Calculated properties

## Ni3Ge [I4/mmm, #139], (100) slab, film thickness 7.2 Å
rev-vdW-DF2 results
remark: doubtful: it includes the strain energy of another functional's geometry
surface energy per unit area: 2.07 J/m^2

## CdHgS2 [R-3m, #166], (10-10) slab, film thickness 7.1 Å
r2SCAN meta-GGA results
calculated energy band gap: 0.59 eV

## Pd8Cu3 [C2/m], (100) surface, 8.3 Å film
HSE06 hybrid DFT results
work function Φ: 4.93 eV

## TiTa3V8 [P3m1, #156], Vac_V^0 center (site 1 of 4), calculated in a cell of 36 atoms
r2SCAN+SOC results
DOS near EF (about ±0.4 eV): 1.210 states/eV per atom

## RbK3Na2As2 [P3m1, #156], H_i^0 center, pure-element reservoirs, 32-atom supercell
BEEF-vdW results
remark: doubtful: it includes the strain energy of another functional's geometry
energy of formation: 0.29 eV

## Ba2CaNbO6 [C2/m, #12], (010) slab, film thickness 8.9 Å
r2SCAN meta-GGA results
work function Φ: 5.74 eV

## Y4BiAs2Se [P2/m], neutral As vacancy (site 1 of 2), 32-atom cell
DFT-LDA results
DOS near EF (about ±0.4 eV): 0.336 states/eV per atom

## Ga2AlPAs2 [Imm2]
DFT (PBEsol) results
lowest optical phonon frequency at Γ (imaginary shown as negative): 71.38 cm-1

## La5Ir2Zn5 [C2/m, #12], (100) slab, film thickness 17.2 Å
r2SCAN meta-GGA results
calculated energy band gap: 0.00 eV

## NaBi2TaO6 [R3], Zr substituting for Ta, 1 in 4
r2SCAN meta-GGA results
cell length a: 5.829 Å
unit cell dimension c: 14.78 Å
mean dopant–neighbour distance over the 6 closest atoms: 2.116 Å
volumetric strain based on volume per atom: 1.269 %

## LaPtPdGa2 [Cmme, #67], Ag_Pt center, substituted fraction x = 1/6
r2SCAN meta-GGA results
substitution energy: 1.91 eV

## TaNb2C2 [R-3m, #166], substitutional vanadium impurity at the Nb site, substituted fraction x = 1/14
MACE-MPA-0 (machine-learned potential) results
substitution energy: 0.12 eV

## Hf6Co4Si3Ge3 [Amm2, #38]
r2SCAN meta-GGA results
DOS near EF (about ±0.4 eV): 0.679 states/eV per atom
energy relative to the composition-weighted average of Hf3Co2Si3 and Hf3Co2Ge3 in their Cmcm forms: 3.917 meV per atom

## Bi3InTe6 [Cm], Zr substituting for Bi (site 3 of 3), 1 in 9
HSE06+D3(BJ) results
remark: doubtful: it includes the strain energy of another functional's geometry
substitution energy: -1.48 eV

## Mg4STe3 [Pmn2_1, #31], Cl_S center, substituted fraction x = 1/4
MS1 results
remark: doubtful: it includes the strain energy of another functional's geometry
substitution energy: 2.22 eV

## PtGeTe [Pca21], (010) surface, 18.9 Å film
r2SCAN meta-GGA results
ionization potential (IP): 5.07 eV